Simulation summary

indium zinc oxide (amorphous, 1 In per 2 Zn), Zn atom (bonded to 4 O; 3.22 Å from the defect) at an O vacancy with one H 3.9 Å away (charge -1; as H on metal; the missing O was bonded to 1 In and 3 Zn; the metals nearest to the vacant site are In at 1.7 Å, Zn at 1.8 Å, In at 2.4 Å, In at 2.5 Å and Zn at 3.2 Å)
functional: HSE06 on r2SCAN geometries
remark: such values missed their lab check; a learned potential made the glass; it may ionize in a larger cell; metals trap two of the electrons, and in HSE06 such forms are almost never as stable as charge +1; includes a lasting rearrangement of the glass
nuclear quadrupole coupling constant C_Q of ⁶⁷Zn: 17.5 MHz

gallium zinc oxide (amorphous, 1 Ga per 5 Zn), Zn atom (bonded to 4 O at 1.90 to 2.09 Å) (the higher in coupling of 2 such), defect-free, melt-quenched sample 5
functional: r²SCAN
remark: such values missed their lab check; a learned potential made the glass
nuclear quadrupole coupling constant C_Q of ⁶⁷Zn: -18.1 MHz
electric field gradient asymmetry parameter: 0.83

amorphous In-Ga-Zn oxide (In:Ga:Zn = 2:1:3), Zn atom (bonded to 4 O; 2.87 Å from the defect) at an O vacancy holding two H (charge +2; as one H on metal and a hydroxyl; the missing O was bonded to 3 In and 1 Zn; nearest metals In at 2.0 Å, Zn at 2.3 Å, In at 2.4 Å, In at 2.8 Å and Zn at 2.8 Å)
functional: LAK on r2SCAN geometries
remark: such values missed their lab check; a learned potential made the glass; the sign means little, as η is near 1
nuclear quadrupole coupling constant C_Q of ⁶⁷Zn: 23.1 MHz

indium zinc oxide (amorphous, 1 In per 5 Zn), Zn atom (with a share of the trapped electrons; neighbours O at 1.87 and 2.00 Å; nearest metal Zn at 2.35 Å; 1.99 Å from the defect) at an O vacancy holding one H (charge -1; as H on metal; the missing O was bonded to 1 In and 3 Zn; nearest metals Zn at 1.9 Å, Zn at 2.0 Å, Zn at 2.1 Å, In at 2.6 Å and Zn at 3.1 Å)
functional: LAK on r2SCAN geometries
remark: such values missed their lab check; a learned potential made the glass; metals trap two of the electrons, and in HSE06 such forms are almost never as stable as charge +1
nuclear quadrupole coupling constant C_Q of ⁶⁷Zn: 42.5 MHz
electric field gradient asymmetry parameter: 0.79

indium zinc oxide (amorphous, 1 In per 3 Zn), Zn atom (bonded to 4 O; 3.99 Å from the defect) at an O vacancy holding one H (charge -1; as H on metal; the missing O was bonded to 3 In and 1 Zn; nearest metals In at 1.6 Å, In at 2.0 Å, Zn at 2.3 Å, In at 2.7 Å and In at 3.6 Å)
functional: LAK on r2SCAN geometries
remark: such values missed their lab check; a learned potential made the glass; it may ionize in a larger cell; metals trap two of the electrons, and in HSE06 such forms are almost never as stable as charge +1
nuclear quadrupole coupling constant C_Q of ⁶⁷Zn: 20.6 MHz

gallium zinc oxide (amorphous, 1 Ga per 2 Zn), Zn atom (neighbours O at 1.95, 1.95 and 2.05 Å; H at 1.75 Å; nearest metal Zn at 2.86 Å; 1.75 Å from the defect) at interstitial H (charge -1; as H on metal; nearest metals Zn at 1.7 Å, Zn at 1.8 Å, Zn at 1.9 Å, Zn at 2.6 Å and Zn at 3.3 Å)
functional: LAK on r2SCAN geometries
remark: such values missed their lab check; a learned potential made the glass; usually not the lowest form at this charge
nuclear quadrupole coupling constant C_Q of ⁶⁷Zn: -21.5 MHz
electric field gradient asymmetry parameter: 0.10

indium zinc oxide (amorphous, 2 In per 1 Zn), Zn atom (bonded to 4 O; 3.16 Å from the defect) at an O vacancy (charge +2; the missing O was bonded to 3 In and 1 Zn; nearest metals In at 2.0 Å, Zn at 2.4 Å, In at 2.5 Å, In at 2.6 Å and Zn at 3.2 Å)
functional: HSE06 on r2SCAN geometries
remark: such values missed their lab check; a learned potential made the glass
nuclear quadrupole coupling constant C_Q of ⁶⁷Zn: 20.6 MHz

amorphous 1:3:6 indium-gallium-zinc oxide, Zn atom (bonded to 4 O; to 5 O without the defect; 2.36 Å from the defect) at an O vacancy (charge 0; the missing O was bonded to 1 Ga and 3 Zn; nearest metals Ga at 1.6 Å, Zn at 1.6 Å, Zn at 2.1 Å, Zn at 2.4 Å and Ga at 3.4 Å)
functional: r²SCAN
remark: such values missed their lab check; a learned potential made the glass
nuclear quadrupole coupling constant C_Q of ⁶⁷Zn: 39.7 MHz
electric field gradient asymmetry parameter: 0.71

gallium zinc oxide (amorphous, 1 Ga per 1 Zn), Zn atom (bonded to 4 O; 3.01 Å from the defect) at an O vacancy holding two H (charge 0; as two H on metals; the missing O was bonded to 2 Ga and 1 Zn; nearest metals Ga at 1.7 Å, Ga at 2.0 Å, Zn at 2.4 Å, Zn at 3.0 Å and Zn at 3.3 Å)
functional: LAK on r2SCAN geometries
remark: such values missed their lab check; a learned potential made the glass
nuclear quadrupole coupling constant C_Q of ⁶⁷Zn: 19.4 MHz

amorphous 1:1:4 indium-gallium-zinc oxide, Zn atom (bonded to 4 O at 1.91 to 2.09 Å) (the higher in coupling of 2 such), defect-free, melt-quenched sample 6
functional: r²SCAN
remark: such values missed their lab check; a learned potential made the glass
nuclear quadrupole coupling constant C_Q of ⁶⁷Zn: 22.9 MHz
electric field gradient asymmetry parameter: 0.43

gallium zinc oxide (amorphous, 2 Ga per 1 Zn), Zn atom (bonded to 4 O; 2.52 Å from the defect) at interstitial H (charge -1; as a hydroxyl; nearest metals Ga at 2.5 Å, Zn at 2.5 Å, Ga at 2.5 Å, Ga at 2.7 Å and Ga at 2.8 Å)
functional: HSE06 on r2SCAN geometries
remark: such values missed their lab check; a learned potential made the glass; metals trap two of the electrons
nuclear quadrupole coupling constant C_Q of ⁶⁷Zn: -13.8 MHz